Computed values

## amorphous In₃GaZn₂O₈ with an amorphous HfO₂ overlayer, In atom (bonded to 5 O at 2.05 to 2.32 Å and 1 H at 2.13 Å; bonded to the added H; 3.3 Å into the amorphous In3GaZn2O8 from the interface) at an O vacancy with added 2 H (charge +2; 1.3 Å into the amorphous In3GaZn2O8 from the interface) in a stack
PBEsol ΔSCF on HSE06 geometries results
remark: atoms' shifts narrowly missed their lab check; one small model of the interface
core-level In 3d binding-energy shift (relative to the same atom without the defect): 0.43 eV
initial-state part of the In 3d shift (relative to the same atom without the defect): 0.51 eV
final-state (screening) part of the In 3d shift (relative to the same atom without the defect): -0.08 eV

## In-Ga-O in the amorphous phase (In:Ga at. ratio 3:1), In atom (neighbours O at 2.13, 2.16, 2.19, 2.21 and 2.28 Å; H at 1.97 Å; nearest metal In at 3.23 Å; 1.97 Å from the defect) at an O vacancy holding one H (charge +1; as H on metal; the missing O was bonded to 4 In; nearest metals In at 2.2 Å, In at 2.3 Å, In at 2.3 Å, In at 2.4 Å and In at 3.6 Å)
r2SCAN ΔSCF results
remark: not checked against measurements; a learned potential made the glass; without the cell's charged background, about 0.2 eV higher per unit of positive charge
core-level In 3d binding-energy shift (relative to its element's mean in the defect-free film): 0.26 eV

## amorphous In-Zn oxide (In:Zn = 1:3), In atom (neighbours O at 2.11, 2.12, 2.13, 2.17 and 2.23 Å; nearest metal In at 3.15 Å; 3.25 Å from the defect) at interstitial H (charge +1; as a hydroxyl; nearest metals Zn at 2.3 Å, Zn at 2.4 Å, In at 2.7 Å, Zn at 2.9 Å and Zn at 3.2 Å)
r2SCAN ΔSCF results
remark: not checked against measurements; a learned potential made the glass; includes a lasting rearrangement of the glass; without the cell's charged background, about 0.2 eV higher per unit of positive charge
core-level In 3d binding-energy shift (relative to its element's mean in the defect-free film): 0.03 eV

## reduced-density amorphous InGaZnO₄ (ρ = 5.24 g cm⁻³), In atom (neighbours O at 2.00, 2.06, 2.07 and 2.14 Å; nearest metal Zn at 3.34 Å; 2.29 Å from the defect) at an O vacancy (charge +2; the missing O was bonded to 1 In, 1 Ga and 1 Zn; nearest metals Zn at 1.8 Å, In at 2.3 Å, Ga at 2.5 Å, Ga at 3.5 Å and In at 4.0 Å)
HSE06 ΔSCF on r2SCAN geometries results
remark: not checked against measurements; a learned potential made the glass; includes a lasting rearrangement of the glass; without the cell's charged background, about 0.2 eV higher per unit of positive charge
core-level In 3d binding-energy shift (relative to its element's mean in the defect-free film): 0.45 eV

## amorphous In-Ga oxide (In:Ga = 1:1), In atom (neighbours O at 2.05, 2.14, 2.20 and 2.42 Å; H at 1.74 Å; nearest metal Ga at 3.24 Å; 1.74 Å from the defect) at an O vacancy with one H 2.1 Å away (charge -1; as H on metal; the missing O was bonded to 2 In and 1 Ga; the metals nearest to the vacant site are Ga at 1.6 Å, In at 2.0 Å, In at 2.2 Å, In at 3.7 Å and Ga at 3.7 Å)
r2SCAN ΔSCF results
remark: not checked against measurements; a learned potential made the glass; it may ionize in a larger cell; metals trap two of the electrons, and in HSE06 such forms are almost never as stable as charge +1; without the cell's charged background, about 0.2 eV higher per unit of positive charge
core-level In 3d binding-energy shift (relative to its element's mean in the defect-free film): -0.11 eV

## a-InGaZnO (In:Ga:Zn = 1:3:2), In atom (with a share of the trapped electrons; neighbours O at 2.15, 2.26, 2.30, 2.37 and 2.62 Å; nearest metal In at 2.90 Å; 2.84 Å from the defect) at interstitial H (charge -1; as a hydroxyl; nearest metals Zn at 2.6 Å, Zn at 2.7 Å, Ga at 2.7 Å, In at 2.8 Å and Ga at 2.9 Å)
LAK ΔSCF on r2SCAN geometries results
remark: not checked against measurements; a learned potential made the glass; metals trap two of the electrons, and in HSE06 such forms are almost never as stable as charge +1; without the cell's charged background, about 0.2 eV higher per unit of positive charge
core-level In 3d binding-energy shift (relative to its element's mean in the defect-free film): 0.13 eV

## In-Ga-O in the amorphous phase (In:Ga at. ratio 2:1), In atom (with a share of the trapped electrons; neighbours O at 2.06, 2.11 and 2.13 Å; nearest metal Ga at 2.64 Å; 5.34 Å from the defect) at interstitial H (charge -1; as a hydroxyl; nearest metals In at 2.5 Å, In at 2.7 Å, In at 2.7 Å, In at 2.7 Å and In at 2.8 Å)
r2SCAN ΔSCF results
remark: not checked against measurements; a learned potential made the glass; metals trap two of the electrons, and in HSE06 such forms are almost never as stable as charge +1; includes a lasting rearrangement of the glass; without the cell's charged background, about 0.2 eV higher per unit of positive charge
core-level In 3d binding-energy shift (relative to its element's mean in the defect-free film): 0.03 eV

## a-InGaZnO (In:Ga:Zn = 1:2:1), In atom (neighbours O at 2.16, 2.16, 2.19, 2.24, 2.32 and 2.50 Å; nearest metal Zn at 2.99 Å), defect-free, melt-quenched sample 7
LAK ΔSCF on r2SCAN geometries results
remark: not checked against measurements; a learned potential made the glass
core-level In 3d binding-energy shift (relative to its element's mean in the defect-free film): 0.63 eV

## a-InGaZnO (In:Ga:Zn = 3:1:1), In atom (neighbours O at 2.09, 2.12, 2.14 and 2.21 Å; H at 1.75 Å; nearest metal Ga at 3.11 Å; 1.75 Å from the defect) at an O vacancy with one H 2.2 Å away (charge -1; as H on metal; the missing O was bonded to 4 In; the metals nearest to the vacant site are In at 1.8 Å, In at 2.0 Å, In at 2.4 Å, In at 2.6 Å and In at 3.7 Å)
r2SCAN ΔSCF results
remark: not checked against measurements; a learned potential made the glass; it may ionize in a larger cell; metals trap two of the electrons, and in HSE06 such forms are almost never as stable as charge +1; without the cell's charged background, about 0.2 eV higher per unit of positive charge
core-level In 3d binding-energy shift (relative to its element's mean in the defect-free film): -0.14 eV

## zinc-blende CdTe, Cd-site In complexed with Cd-site Ag, charge 0, atom: In with 4 Te at 2.80 to 2.84 Å, part of the defect
PBEsol ΔSCF on r2SCAN geometries results
remark: such values missed their lab check, which had only other elements
core-level In 3d binding-energy shift (relative to In on Cd's site at charge +1): -0.29 eV

## a-InGaZnO (In:Ga:Zn = 4:1:1), In atom (neighbours O at 2.18, 2.19, 2.30, 2.37 and 2.45 Å; H at 1.72 Å; nearest metal Ga at 3.10 Å; 1.72 Å from the defect) at an O vacancy with one H 3.2 Å away (charge -1; as H on metal; the missing O was bonded to 2 In, 1 Ga and 1 Zn; the metals nearest to the vacant site are Ga at 1.5 Å, In at 1.9 Å, In at 2.1 Å, Ga at 3.7 Å and In at 3.8 Å)
r2SCAN ΔSCF results
remark: not checked against measurements; a learned potential made the glass; it may ionize in a larger cell; metals trap two of the electrons, and in HSE06 such forms are almost never as stable as charge +1; includes a lasting rearrangement of the glass; without the cell's charged background, about 0.2 eV higher per unit of positive charge
core-level In 3d binding-energy shift (relative to its element's mean in the defect-free film): 0.04 eV

## a-InGaZnO (In:Ga:Zn = 5:1:6), nearest metal to an H on metal at an O vacancy holding two H (charge 0)
LAK ΔSCF on r2SCAN geometries results
remark: not checked against measurements; a learned potential made the glass; most sites include a lasting rearrangement of the glass
core-level In 3d binding-energy shift (relative to its element's mean in the defect-free film, mean over 4 sites where that is In): 0.00 eV
core-level In 3d binding-energy shift (relative to its element's mean in the defect-free film, lowest of 4 sites where that is In): -0.17 eV
core-level In 3d binding-energy shift (relative to its element's mean in the defect-free film, highest of 4 sites where that is In): 0.13 eV
scatter (1σ) of the core-level In 3d binding-energy shift (over 4 sites where that is In): 0.14 eV

## a-InGaZnO (In:Ga:Zn = 5:1:3), In atom (with a share of the trapped electrons; neighbours O at 2.15, 2.16, 2.35 and 2.35 Å; nearest metal Zn at 2.96 Å; 1.63 Å from the defect) at an O vacancy with one H 3.8 Å away (charge -1; as H on metal; the missing O was bonded to 1 Ga and 2 Zn; the metals nearest to the vacant site are In at 1.6 Å, In at 1.8 Å, Zn at 1.9 Å, Zn at 3.5 Å and In at 3.6 Å)
HSE06 ΔSCF on r2SCAN geometries results
remark: not checked against measurements; a learned potential made the glass; it may ionize in a larger cell; metals trap two of the electrons, and in HSE06 such forms are almost never as stable as charge +1; without the cell's charged background, about 0.2 eV higher per unit of positive charge
core-level In 3d binding-energy shift (relative to its element's mean in the defect-free film): -0.46 eV

## a-InGaZnO (In:Ga:Zn = 2:1:1), nearest metal to an H on metal at an O vacancy holding two H (charge 0)
LAK ΔSCF on r2SCAN geometries results
remark: not checked against measurements; a learned potential made the glass; some sites include a lasting rearrangement of the glass
core-level In 3d binding-energy shift (relative to its element's mean in the defect-free film, highest of 8 sites where that is In): 0.64 eV
scatter (1σ) of the core-level In 3d binding-energy shift (over 8 sites where that is In): 0.22 eV
core-level In 3d binding-energy shift (relative to its element's mean in the defect-free film, mean over the 5 sites where it's bonded to 4 O and 1 H): 0.29 eV
core-level In 3d binding-energy shift (relative to its element's mean in the defect-free film, mean over the 3 sites where it's bonded to 5 O and 1 H): 0.08 eV

## In-Ga-O in the amorphous phase (In:Ga at. ratio 1:2), In atom (neighbours O at 2.08, 2.08, 2.11, 2.12 and 2.24 Å; nearest metal Ga at 2.91 Å; 2.49 Å from the defect) at an O vacancy (charge +2; the missing O was bonded to 2 In and 1 Ga; nearest metals Ga at 2.2 Å, In at 2.5 Å, Ga at 2.5 Å, In at 2.9 Å and In at 3.5 Å)
LAK ΔSCF on r2SCAN geometries results
remark: not checked against measurements; a learned potential made the glass; without the cell's charged background, about 0.2 eV higher per unit of positive charge
core-level In 3d binding-energy shift (relative to its element's mean in the defect-free film): -0.20 eV

## In-Zn-O in the amorphous phase (In:Zn at. ratio 1:1), In atom (with a share of the trapped electrons; neighbours O at 2.08, 2.18 and 2.22 Å; nearest metal Zn at 2.97 Å; 5.04 Å from the defect) at an O vacancy holding one H (charge -1; as H on metal; the missing O was bonded to 1 In and 2 Zn; nearest metals Zn at 1.7 Å, Zn at 1.9 Å, In at 2.1 Å, Zn at 3.3 Å and Zn at 3.5 Å)
HSE06 ΔSCF on r2SCAN geometries results
remark: not checked against measurements; a learned potential made the glass; it may ionize in a larger cell; metals trap two of the electrons, and in HSE06 such forms are almost never as stable as charge +1; without the cell's charged background, about 0.2 eV higher per unit of positive charge
core-level In 3d binding-energy shift (relative to its element's mean in the defect-free film): -0.95 eV

## amorphous In-Zn oxide (In:Zn = 2:1), In atom (neighbours O at 2.04, 2.05, 2.15, 2.31 and 2.34 Å; nearest metal In at 3.32 Å; 2.58 Å from the defect) at interstitial H (charge +1; as a hydroxyl; nearest metals In at 2.6 Å, In at 2.7 Å, In at 2.8 Å, In at 2.9 Å and In at 3.0 Å)
HSE06 ΔSCF on r2SCAN geometries results
remark: not checked against measurements; a learned potential made the glass; without the cell's charged background, about 0.2 eV higher per unit of positive charge
core-level In 3d binding-energy shift (relative to its element's mean in the defect-free film): 0.50 eV

## a-InGaZnO (In:Ga:Zn = 2:3:1), In atom (neighbours O at 2.03, 2.08, 2.09 and 2.20 Å; nearest metal Zn at 3.10 Å; 2.44 Å from the defect) at an O vacancy (charge +2; the missing O was bonded to 1 In, 1 Ga and 1 Zn; nearest metals Zn at 2.3 Å, In at 2.4 Å, Ga at 2.6 Å, In at 3.0 Å and In at 3.2 Å)
r2SCAN ΔSCF results
remark: not checked against measurements; a learned potential made the glass; includes a lasting rearrangement of the glass; without the cell's charged background, about 0.2 eV higher per unit of positive charge
core-level In 3d binding-energy shift (relative to its element's mean in the defect-free film): 1.05 eV

## amorphous In₃GaZn₂O₈ with an amorphous Al₂O₃ overlayer, In atom (bonded to 5 O at 2.06 to 2.31 Å and 1 F at 2.27 Å; bonded to the added F; 6.6 Å into the amorphous In3GaZn2O8 from the other interface) at an O vacancy with added 2 F (charge 0; 6.6 Å into the amorphous In3GaZn2O8 from the interface) in a stack
r2SCAN ΔSCF on HSE06 geometries results
remark: atoms' shifts narrowly missed their lab check; one small model of the interface; includes a wider rearrangement of the stack
core-level In 3d binding-energy shift (relative to the mean line inside the amorphous In3GaZn2O8 without the defect): 0.05 eV

## monoclinic Ga₂O₃, Ga-site In complexed with Ga-site In, charge 0, on the Ga site with 6 O at 1.94 to 2.07 Å, atom: In with 6 O at 2.07 to 2.21 Å, part of the defect
r2SCAN ΔSCF results
remark: such values missed their lab check, which had only other elements
core-level In 3d binding-energy shift (relative to In on Ga's site at charge 0): 0.02 eV
initial-state part of the In 3d shift (relative to In on Ga's site at charge 0): 0.02 eV
final-state (screening) part of the In 3d shift (relative to In on Ga's site at charge 0): 0.00 eV

## In-Zn-O in the amorphous phase (In:Zn at. ratio 1:2), In atom (with a share of the trapped electrons; neighbours O at 2.13, 2.18, 2.26 and 2.29 Å; nearest metal In at 3.02 Å; 2.2 Å from the defect) at an O vacancy holding one H (charge -1; as H on metal; the missing O was bonded to 3 In and 1 Zn; nearest metals In at 2.2 Å, In at 2.2 Å, Zn at 2.3 Å, In at 2.3 Å and In at 3.1 Å)
HSE06 ΔSCF on r2SCAN geometries results
remark: not checked against measurements; a learned potential made the glass; it may ionize in a larger cell; metals trap two of the electrons, and in HSE06 such forms are almost never as stable as charge +1; without the cell's charged background, about 0.2 eV higher per unit of positive charge
core-level In 3d binding-energy shift (relative to its element's mean in the defect-free film): -0.86 eV

## a-InGaZnO (In:Ga:Zn = 3:2:1), In atom (neighbours O at 2.07, 2.13, 2.18, 2.21, 2.26 and 2.31 Å; nearest metal In at 2.96 Å; 2.97 Å from the defect) at interstitial H (charge +1; as a hydroxyl; nearest metals In at 2.6 Å, In at 2.7 Å, In at 2.7 Å, Ga at 2.8 Å and In at 3.0 Å)
LAK ΔSCF on r2SCAN geometries results
remark: not checked against measurements; a learned potential made the glass; without the cell's charged background, about 0.2 eV higher per unit of positive charge
core-level In 3d binding-energy shift (relative to its element's mean in the defect-free film): 0.05 eV

## In-Zn-O in the amorphous phase (In:Zn at. ratio 5:1), nearest metal to an H on metal at an O vacancy holding two H (charge 0)
HSE06 ΔSCF on r2SCAN geometries results
remark: not checked against measurements; a learned potential made the glass; some sites aren't minima in HSE06; some sites include a lasting rearrangement of the glass
core-level In 3d binding-energy shift (relative to its element's mean in the defect-free film, mean over 12 sites where that is In): 0.15 eV
core-level In 3d binding-energy shift (relative to its element's mean in the defect-free film, lowest of 12 sites where that is In): -0.07 eV
core-level In 3d binding-energy shift (relative to its element's mean in the defect-free film, highest of 12 sites where that is In): 0.46 eV
scatter (1σ) of the core-level In 3d binding-energy shift (over 12 sites where that is In): 0.16 eV
core-level In 3d binding-energy shift (relative to its element's mean in the defect-free film, mean over the 6 sites where it's bonded to 4 O and 1 H): 0.20 eV
core-level In 3d binding-energy shift (relative to its element's mean in the defect-free film, mean over the 3 sites where it's bonded to 5 O and 1 H): 0.06 eV

## a-InGaZnO (In:Ga:Zn = 2:1:3), In atom (neighbours O at 2.06, 2.09, 2.12, 2.19 and 2.44 Å; nearest metal Ga at 3.40 Å; 2.34 Å from the defect) at an O vacancy (charge +2; the missing O was bonded to 2 In and 2 Zn; nearest metals In at 2.3 Å, In at 2.6 Å, Zn at 2.7 Å, Zn at 3.0 Å and Zn at 3.1 Å)
LAK ΔSCF on r2SCAN geometries results
remark: not checked against measurements; a learned potential made the glass; without the cell's charged background, about 0.2 eV higher per unit of positive charge
core-level In 3d binding-energy shift (relative to its element's mean in the defect-free film): 0.30 eV

## a-InGaZnO (In:Ga:Zn = 1:1:2), In atom (with a share of the trapped electrons; neighbours O at 2.10, 2.20 and 2.21 Å; nearest metal In at 2.86 Å; 1.7 Å from the defect) at an O vacancy with one H 3.1 Å away (charge -1; as H on metal; the missing O was bonded to 1 In, 1 Ga and 2 Zn; the metals nearest to the vacant site are In at 1.7 Å, In at 2.1 Å, Zn at 2.2 Å, Ga at 2.7 Å and Zn at 3.2 Å)
r2SCAN ΔSCF results
remark: not checked against measurements; a learned potential made the glass; metals trap two of the electrons, and in HSE06 such forms are almost never as stable as charge +1; includes a lasting rearrangement of the glass; without the cell's charged background, about 0.2 eV higher per unit of positive charge
core-level In 3d binding-energy shift (relative to its element's mean in the defect-free film): -0.16 eV

## In-Ga-O in the amorphous phase (In:Ga at. ratio 1:5), metal atom (of those within 4 Å) whose 1s level changes most at an O vacancy (charge +2)
r2SCAN ΔSCF results
remark: not checked against measurements; a learned potential made the glass; without the cell's charged background, about 0.2 eV higher per unit of positive charge; some sites aren't minima in HSE06; most sites include a lasting rearrangement of the glass
core-level In 3d binding-energy shift (relative to its element's mean in the defect-free film, mean over 6 sites where that is In): 0.41 eV
core-level In 3d binding-energy shift (relative to its element's mean in the defect-free film, lowest of 6 sites where that is In): 0.10 eV
core-level In 3d binding-energy shift (relative to its element's mean in the defect-free film, highest of 6 sites where that is In): 0.64 eV

## bixbyite In₂O₃ in Ia3̄, No. 206, In-site Ti complexed with O-site N, charge 0, on the In site with 6 O at 2.13 to 2.23 Å, atom: In with 5 O at 2.14 to 2.24 Å and 1 N at 2.24 Å, 2.2 Å from the defect
HSE06 ΔSCF on r2SCAN geometries results
remark: such values missed their lab check, which had only other elements
core-level In 3d binding-energy shift (relative to the same site in the perfect crystal): -0.24 eV
core-level In 3d binding-energy shift (relative to the mean over In's sites in the perfect crystal): -0.22 eV

## amorphous InGa₃Zn₂O₈ with an amorphous HfO₂ overlayer, In atom (bonded to 4 O at 2.02 to 2.15 Å; 2.9 Å from the defect's centre; 2.5 Å into the amorphous InGa3Zn2O8 from the interface) at an O vacancy with added N (charge +4; spin moment 1 μB; at the interface) in a stack
PBEsol ΔSCF on HSE06 geometries results
remark: atoms' shifts narrowly missed their lab check; one small model of the interface; the mean of any spin-split line; includes a wider rearrangement of the stack; atoms move off their sites
core-level In 3d binding-energy shift (relative to the same atom without the defect): 0.66 eV

## a-InGaZnO (In:Ga:Zn = 3:1:2), In atom (with a share of the trapped electrons; neighbours O at 2.18, 2.24 and 2.33 Å; nearest metal Zn at 3.04 Å; 1.95 Å from the defect) at an O vacancy holding one H (charge -1; as H on metal; the missing O was bonded to 3 In; nearest metals In at 1.9 Å, In at 2.2 Å, In at 2.2 Å, Zn at 3.5 Å and Zn at 3.5 Å)
HSE06 ΔSCF on r2SCAN geometries results
remark: not checked against measurements; a learned potential made the glass; it may ionize in a larger cell; metals trap two of the electrons, and in HSE06 such forms are almost never as stable as charge +1; includes a lasting rearrangement of the glass; without the cell's charged background, about 0.2 eV higher per unit of positive charge
core-level In 3d binding-energy shift (relative to its element's mean in the defect-free film): -0.90 eV

## amorphous InGaZnO₄ with an amorphous Al₂O₃ overlayer, In atom (bonded to 4 O at 2.07 to 2.31 Å and 1 S at 2.46 Å; bonded to the added S; 1.2 Å into the amorphous InGaZnO4 from the interface) at an O vacancy with added S (charge 0; 0.3 Å into the amorphous Al2O3 from the interface) in a stack
r2SCAN ΔSCF on HSE06 geometries results
remark: atoms' shifts narrowly missed their lab check; one small model of the interface; includes a wider rearrangement of the stack
core-level In 3d binding-energy shift (relative to the same atom without the defect): -0.16 eV

## amorphous InGaZn₄O₇ with an amorphous Al₂O₃ overlayer, added In atom (bonded to 5 O at 2.02 to 2.32 Å; 2.1 Å into the amorphous Al2O3 from the interface) at In on Al's site (charge 0; 2.1 Å into the amorphous Al2O3 from the interface) in a stack
PBEsol ΔSCF on HSE06 geometries results
remark: atoms' shifts narrowly missed their lab check; one small model of the interface; includes this model's interface dipole
core-level In 3d binding-energy shift (relative to the mean line inside the amorphous InGaZn4O7 without the defect): 0.36 eV
initial-state part of the In 3d shift (relative to the mean line inside the amorphous InGaZn4O7 without the defect): 0.06 eV
final-state (screening) part of the In 3d shift (relative to the mean line inside the amorphous InGaZn4O7 without the defect): 0.30 eV

## In-Zn-O in the amorphous phase (In:Zn at. ratio 1:5), In atom (with a share of the trapped electrons; neighbours O at 2.05, 2.11 and 2.18 Å; nearest metal Zn at 2.73 Å; 1.8 Å from the defect) at an O vacancy (charge 0; the missing O was bonded to 1 In and 3 Zn; nearest metals Zn at 1.7 Å, In at 1.8 Å, Zn at 2.1 Å, Zn at 2.2 Å and Zn at 3.2 Å)
r2SCAN ΔSCF results
remark: not checked against measurements; a learned potential made the glass; includes a lasting rearrangement of the glass
core-level In 3d binding-energy shift (relative to its element's mean in the defect-free film): 0.02 eV